First-principles data

Task: estimate the r²SCAN+rVV10//rev-vdW-DF2 result for SiHCl<sub>2</sub>* → SiCl<sub>2</sub>* + H* on Ru(0001) (remark: not checked against measurements).
Answer: surface reaction energy ΔE, each adsorbate in its own cell -0.12 eV

Q: What does ωB97M-V//r²SCAN+rVV10 give for the reaction N-H* + HfCp(NMe2)3 → N-Hf(C5H5)(NMe2)2* + HNMe2 (HfCp(NMe2)3 = (cyclopentadienyl)tris(dimethylamido)hafnium) on a-Si<sub>3</sub>N<sub>4</sub> (F: 4.3 nm⁻², NH: 4.3 nm⁻²) (supercell area of 1.16 nm²) (remark: not checked against measurements; its edge-sharing tetrahedra may be unusually reactive; one patch of a glass that a learned potential made; other bonds change too; the slab has a lower form)?
A: The E(adsorbed products) − E(separated reactants) is -1.81 eV, the reaction energy including product desorption, relative to the separated reactants is -0.78 eV and the byproduct desorption energy, E<sub>des</sub> is 1.04 eV.

Task: estimate the rev-vdW-DF2//r²SCAN+rVV10 result for the reaction [C4H10O3P]H* + MoO2Cl2 → [C4H10O3P]MoOCl2(OH)* at a full inhibitor layer of butylphosphonic acid (bound by BuPO3H2 + OH* → PC4H10O3* + H2O; 4.5 per nm²), less one molecule per cell, on hydroxylated monoclinic ZrO2(-111), with 4.5 bridging OH per nm² (1.33 nm² cell) (remark: not checked against measurements; a chelated product may be lower; the reference layer relaxed to a lower form).
Answer: E(adsorbed products) − E(separated reactants) -0.07 eV

Q: What does HSE06-D3(BJ)//r²SCAN+rVV10 give for the etch step (*O)2Si(CH3)2 + HF(g) + HF(g) → (*O)SiF(CH3)2 + *OH + HF(g) (HF breaking the Si-O back bond, with a second HF as the proton's relay) on non-crystalline SiO<sub>2</sub> carrying 4.1 Si-CH<sub>3</sub> moieties per nm² (Si center, neighbors before reaction O (1.64 Å), O (1.65 Å), C (1.84 Å) and C (1.85 Å), scission of the 1.65 Å bond, 1.45 nm² cell) (remark: not checked against measurements; may include the release of crowding strain; one patch of a glass that a learned potential made; one site of one small amorphous model)?
A: The energy of reaction for infinitely separated reactants and products is -0.62 eV and the energy of the adsorbed products relative to the separated reactants is -0.78 eV.

Q: What does r²SCAN+rVV10//rev-vdW-DF2 give for CH<sub>3</sub>C(CH<sub>3</sub>)NH<sub>2</sub>* → CH<sub>3</sub>C(CH<sub>2</sub>)NH<sub>2</sub>* + H* on Rh(111) (remark: not checked against measurements; the slab's lower magnetic state isn't used)?
A: The surface reaction energy ΔE, each adsorbate in its own cell is -0.31 eV.

Task: estimate the r²SCAN+rVV10//rev-vdW-DF2 result for the step HCOOH* + F* → HCOO* + HF* on Mo(110) with a preadsorbed F coverage of 10.7 nm⁻² (A = 1.12 nm²) (remark: not checked against measurements; the layer rearranges into a higher form than its reference, and a lower one may exist; an adsorbed state may be short-lived; the layer has a lower arrangement that the search missed).
Answer: surface reaction energy ΔE, each adsorbate in its own cell 0.13 eV

Q: What does RPBE//rev-vdW-DF2 give for scission of SiH<sub>2</sub>CH<sub>3</sub>* into SiHCH<sub>3</sub>* and H* on the (011) face of IrSi terminated by Si (axes b < a < c) (remark: not checked against measurements)?
A: The surface reaction energy ΔE, each adsorbate in its own cell is -0.21 eV.

Task: estimate the r²SCAN+rVV10 result for the reaction Cl* + SiH4 → H* + SiH3Cl on Si0.5Ge0.5(100)-(2×1), with one Cl on each dimer atom (1.22 nm² cell) (remark: not checked against measurements; one random arrangement of the alloy).
Answer: E(adsorbed products) − E(separated reactants) -0.21 eV and reaction energy including product desorption, relative to the separated reactants -0.24 eV

Q: What does ωB97M-V//r²SCAN+rVV10 give for the reaction Ru(CO)3(dmbd·H)* + H2 → RuH(CO)3(dmbd·H)* + H* (with that H on an atom that held the fragment) on amorphous Ta2O5 with 4.7 OH per nm², carrying the product of O-H* + Ru(dmbd)(CO)3 → O-Ru(CO)3(dmbd·H)* (1.27 nm² cell) (remark: not checked against measurements; a product has no bond to the surface, and might desorb; one patch of a glass that a learned potential made; other bonds change too; the precursor's own reaction is doubtful; the slab has a lower form)?
A: The E(adsorbed products) − E(separated reactants) is -0.19 eV.

Q: What does optB88-vdW//rev-vdW-DF2 give for the reaction SiH3F* → SiH2F* + H* on W(110) (remark: not checked against measurements)?
A: The surface reaction energy ΔE, each adsorbate in its own cell is -0.33 eV.

Task: estimate the optB88-vdW//rev-vdW-DF2 result for the elementary step Al(CH<sub>3</sub>)<sub>2</sub>ClI* + * → Al(CH<sub>3</sub>)ClI* + CH<sub>3</sub>* on Al-terminated Al<sub>3</sub>Ta(110) (remark: this method puts whole depositions too far uphill).
Answer: surface reaction energy ΔE, each adsorbate in its own cell -0.31 eV

Q: What does r²SCAN on r²SCAN+rVV10 geometries give for the reaction Si-O + HCl → Si-Cl + H-O of one molecule with one Si-O bond in SiO<sub>2</sub> glass with six Si atoms per OH group (represented by Si<sub>36</sub>O<sub>75</sub>H<sub>6</sub>) (3-bond average, typical sites) (remark: the same calculation in r2SCAN+rVV10 missed its lab check on reaction energies; the glass is a bond-switching model; at some sites the attacked bond doesn't fully break; at some sites it includes a lasting rearrangement of the glass)?
A: The overall reaction energy from the free gas molecule and guest-free glass to the product (negative if downhill) is 0.99 eV.

Q: What does optB88-vdW//r²SCAN+rVV10 give for the reaction Ru(tmm)(CO)3 → C7H5O3Ru* + H* (by C-H scission; Ru(tmm)(CO)3 = tricarbonyl(trimethylenemethane)ruthenium) on bare Pt(111) (1.07 nm² cell) (remark: not checked against measurements; its electronic state is in doubt)?
A: The E(adsorbed products) − E(separated reactants) is -2.78 eV.

Task: estimate the optB88-vdW//rev-vdW-DF2 result for the reaction Nb(N(CH3)2)5* → Nb(N(CH3)2)4* + N(CH3)2* on Si-terminated NbSi2(10-12) (remark: this method puts whole depositions too far uphill).
Answer: surface reaction energy ΔE, each adsorbate in its own cell -2.23 eV

Q: What does r²SCAN+rVV10//rev-vdW-DF2 give for CHC(ads) → CH(ads) + C(ads) on Si-terminated Mo<sub>3</sub>Si(110) (remark: not checked against measurements)?
A: The surface reaction energy ΔE, each adsorbate in its own cell is 0.97 eV.

Q: What does optB88-vdW//rev-vdW-DF2 give for CH<sub>3</sub>CCH(ad) → CH<sub>3</sub>CC(ad) + H(ad) on Al/Ni-terminated NiAl(110) precovered with 12.8 × 10¹⁴ Al atoms/cm² (A = 0.94 nm²) (remark: not checked against measurements)?
A: The surface reaction energy ΔE, each adsorbate in its own cell is 0.67 eV.